Computed values

With r2SCAN meta-GGA, we obtain for orthorhombic ZnTi₂B₂(110) [Cmmm, No. 65] (terminated by B over Ti) a work function φ of 4.46 eV.

With r2SCAN meta-GGA, we obtain for the (111) surface of Co2CrGa [Fm-3m] (ending in half a plane of Co over Cr) a work function φ of 4.11 eV.

Calculations on orthorhombic PdTe₂(111) [Cmce, No. 64] (terminated by Te over Te and 2 Pd) with r2SCAN+rVV10 yield a work function φ of 4.88 eV.

With r2SCAN meta-GGA, we obtain for the (011) surface of La3Cu2Sn2 [Immm] (ending in Cu over Cu) a work function φ of 3.39 eV.

With r2SCAN meta-GGA, we obtain for rhombohedral Mn₂TiV₃P₆O₂₄(101̄1) [R3, No. 146] (terminated by O over P, O (out of MnO₂), O, O, V, O and P) a work function φ of 6.21 eV.

Calculations on orthorhombic CuHfSi(001) [Pnma, No. 62] (terminated by Cu over Si) with r2SCAN meta-GGA yield a work function φ of 4.56 eV.

With r2SCAN meta-GGA, we obtain for the (10-10) surface of MoSn2 [P6222] (ending in Mo2Sn4 over Sn) a work function φ of 4.24 eV.

Calculations on cubic SnLu₃C(111) [Pm3̄m, No. 221] (terminated by Lu₃Sn over C) with r2SCAN meta-GGA yield a work function φ of 3.78 eV.

Calculations on tetragonal W₇Ta(001) [P4/mmm, No. 123] (terminated by 2 W over 2 W and 2 W) with r2SCAN meta-GGA yield a work function φ of 4.08 eV.

With r2SCAN meta-GGA, we obtain for cubic SnGe(110) [F4̄3m, No. 216] (terminated by SnGe over SnGe) a work function φ of 4.62 eV.

Calculations on θ-Al₂Cu(100) (terminated by Al over Al) with r2SCAN meta-GGA yield a work function φ of 4.41 eV.

With r2SCAN meta-GGA, we obtain for orthorhombic GaRh₂La₂(010) [Cmce, No. 64] (terminated by La over Rh) a work function φ of 2.25 eV.

With r2SCAN meta-GGA, we obtain for the (100) surface of DyCu4Ag [F-43m] (ending in 2 Cu over Dy) a work function φ of 4.25 eV.

Calculations on the (101) surface of NbMo7 [P4/mmm] (ending in half a plane of Mo over NbMo) with r2SCAN meta-GGA yield a work function φ of 3.77 eV.

With r2SCAN meta-GGA, we obtain for the (112) surface of Ti2Ni2Ir2ZnAl [P-4m2] (ending in Ti2Ni2Ir2ZnAl over Ti2Ni2Ir2ZnAl) a work function φ of 4.56 eV.

With r2SCAN meta-GGA, we obtain for hexagonal AlTi₆Si(101̄1) [P6̄m2, No. 187] (terminated by 2 Ti over 2 Ti and TiAl) a work function φ of 3.73 eV.

Calculations on tetragonal Rh₅CoMg₂B₂(210) [P4/mbm, No. 127] (terminated by Mg over CoRh₂ (out of CoRh₃) and Mg) with r2SCAN meta-GGA yield a work function φ of 4.23 eV.

With r2SCAN meta-GGA, we obtain for the (10-11) surface of CaCu5-type YFe5 [P6/mmm] (ending in half a plane of Fe over YFe2) a work function φ of 3.68 eV.

Calculations on the (021) surface of BaRuO4F [P-1] (ending in O over O, O, O and BaRuF) with r2SCAN meta-GGA yield a work function φ of 5.53 eV.

Calculations on rhombohedral GaCr(101̄1) [R3̄m, No. 166] (terminated by Cr₂Ga over 3 Cr) with r2SCAN meta-GGA yield a work function φ of 4.08 eV.

With r2SCAN meta-GGA, we obtain for hexagonal Ir₃LuB₂(0001) [P6/mmm, No. 191] (terminated by 3 Ir over LuB₂) a work function φ of 5.35 eV.

With r2SCAN meta-GGA, we obtain for tetragonal RuMnV₂(100) [P4/mmm, No. 123] (terminated by a half-occupied layer of V over MnRu) a work function φ of 3.61 eV.

With r2SCAN meta-GGA, we obtain for the (10-11) surface of SrCu2Si [R-3m] (ending in Sr over Cu) a work function φ of 2.40 eV.

Calculations on hexagonal Al₃Ag₂Sr(101̄0) [P6/mmm, No. 191] (terminated by Ag over 2 Al) with r2SCAN meta-GGA yield a work function φ of 4.29 eV.